First-principles data

We ran r²SCAN on Nb4CoGa [P4/mcc] and found that its magnitude of CQ(Co) is 31.2 MHz, its highest ν_NQR(Co) is 6.68 MHz, its zz component of the Ga electric-field-gradient tensor in its principal axis system is 5.08 ×10²¹ V/m², its η of the EFG at Ga is 0.00, its magnitude of CQ(Ga) is 21.0 MHz and its highest ν_NQR(Ga) is 10.5 MHz.

We ran r²SCAN on AlAu2CaIn [#129] and found that its magnitude of CQ(In) is 76.6 MHz, its highest ν_NQR(In) is 12.8 MHz, its zz component of the Al electric-field-gradient tensor in its principal axis system is -0.88 ×10²¹ V/m², its η of the EFG at Al is 0.00, its magnitude of CQ(Al) is 3.11 MHz and its highest ν_NQR(Al) is 0.933 MHz.

When BaSrNb4O12 (SBN50) [#123] is calculated with r²SCAN, the magnitude of CQ(Sr) is 4.87 MHz, the highest ν_NQR(Sr) is 0.812 MHz, the zz component of the Nb electric-field-gradient tensor in its principal axis system is 0.71 ×10²¹ V/m², the η of the EFG at Nb is 0.73, the magnitude of CQ(Nb) is 5.49 MHz and the highest ν_NQR(Nb) is 0.874 MHz.

We ran r²SCAN on Ir4La2NiSn3 [#115] and found that its magnitude of CQ(Ni) is 1.42 MHz and its highest ν_NQR(Ni) is 0.710 MHz.

When AsEuLi [#62] is calculated with r²SCAN, the magnitude of CQ(Eu) is 135 MHz, the highest ν_NQR(Eu) is 40.5 MHz, the zz component of the As electric-field-gradient tensor in its principal axis system is 4.41 ×10²¹ V/m², the η of the EFG at As is 0.29, the magnitude of CQ(As) is 33.1 MHz and the highest ν_NQR(As) is 16.8 MHz.

We ran r²SCAN on CrNi14V [#123] and found that its magnitude of CQ(Cr) is 3.91 MHz and its highest ν_NQR(Cr) is 1.95 MHz.

We ran r2SCAN+U on Ba2CoH6O6 [#14] and found that its magnitude of CQ(Co) is 103 MHz and its highest ν_NQR(Co) is 22.0 MHz.

When NH4BePO4 [Pna21] is calculated with r²SCAN, the magnitude of CQ(Be) is 0.146 MHz, the highest ν_NQR(Be) is 0.074 MHz, the zz component of the P electric-field-gradient tensor in its principal axis system is -0.77 ×10²¹ V/m² and the η of the EFG at P is 0.78.

When BaCoNb2O8 [#2] is calculated with r2SCAN+U, the magnitude of CQ(Co) is 136 MHz, the highest ν_NQR(Co) is 27.6 MHz, the zz component of the Nb electric-field-gradient tensor in its principal axis system is 8.35 ×10²¹ V/m², the η of the EFG at Nb is 0.86, the magnitude of CQ(Nb) is 64.6 MHz and the highest ν_NQR(Nb) is 10.1 MHz.

We ran r2SCAN+rVV10 on Cl9Cs3Lu2 [#167] and found that its magnitude of CQ(Lu) is 539 MHz and its highest ν_NQR(Lu) is 116 MHz.

When BaMg2RhZn [#123] is calculated with r²SCAN, the magnitude of CQ(Zn) is 33.6 MHz and the highest ν_NQR(Zn) is 10.1 MHz.

We ran r2SCAN+rVV10 on BaIn2P2 [#194] and found that its magnitude of CQ(In) is 190 MHz, its highest ν_NQR(In) is 31.6 MHz, its zz component of the P electric-field-gradient tensor in its principal axis system is -3.58 ×10²¹ V/m² and its η of the EFG at P is 0.00.

When CaO4Re [#60] is calculated with r²SCAN, the magnitude of CQ(Re) is 476 MHz and the highest ν_NQR(Re) is 126 MHz.

We ran r²SCAN on Hf6NbZr [#38] and found that its magnitude of CQ(Nb) is 27.1 MHz and its highest ν_NQR(Nb) is 4.51 MHz.

When AsSbSr [#11] is calculated with r2SCAN+rVV10, the magnitude of CQ(Sb) is 520 MHz, the highest ν_NQR(Sb) is 155 MHz, the zz component of the As electric-field-gradient tensor in its principal axis system is 24.3 ×10²¹ V/m², the η of the EFG at As is 0.81, the magnitude of CQ(As) is 183 MHz and the highest ν_NQR(As) is 101 MHz.

When BiGdO8V2 [#119] is calculated with r²SCAN, the magnitude of CQ(Bi) is 99.4 MHz and the highest ν_NQR(Bi) is 16.6 MHz.

We ran r²SCAN on Y2GeTaN5 [Cmc21] and found that its magnitude of CQ(Ta) is 678 MHz and its highest ν_NQR(Ta) is 132 MHz.

We ran r2SCAN+U on Ba2F11KV2 [#12] and found that its magnitude of CQ(Ba) is 14.0 MHz, its highest ν_NQR(Ba) is 7.05 MHz, its zz component of the V electric-field-gradient tensor in its principal axis system is -10.2 ×10²¹ V/m², its η of the EFG at V is 0.01, its magnitude of CQ(V) is 12.8 MHz and its highest ν_NQR(V) is 2.74 MHz.

We ran r²SCAN on Co2HfSi [#63] and found that its magnitude of CQ(Hf) is 745 MHz, its highest ν_NQR(Hf) is 149 MHz, its zz component of the Si electric-field-gradient tensor in its principal axis system is 2.50 ×10²¹ V/m² and its η of the EFG at Si is 0.07.

When Br6CsSrU [#163] is calculated with r2SCAN+U, the magnitude of CQ(Sr) is 5.20 MHz, the highest ν_NQR(Sr) is 0.867 MHz, the zz component of the Br electric-field-gradient tensor in its principal axis system is -6.16 ×10²¹ V/m², the η of the EFG at Br is 0.85, the magnitude of CQ(Br) is 46.0 MHz and the highest ν_NQR(Br) is 25.6 MHz.

When MgS (magnesium monosulfide) [#176] is calculated with r2SCAN+rVV10, the magnitude of CQ(S) is 2.09 MHz and the highest ν_NQR(S) is 1.08 MHz.

When Cs2F6Ru [#139] is calculated with r²SCAN, the magnitude of CQ(Ru) is 254 MHz and the highest ν_NQR(Ru) is 75.8 MHz.

When tetragonal tungsten bronze Ba3O15Ta4Ti [#127] is calculated with r²SCAN, the magnitude of CQ(Ta) is 650 MHz and the highest ν_NQR(Ta) is 139 MHz.

We ran r²SCAN on Nb3NiS6 [#182] and found that its magnitude of CQ(S) is 7.06 MHz and its highest ν_NQR(S) is 3.64 MHz.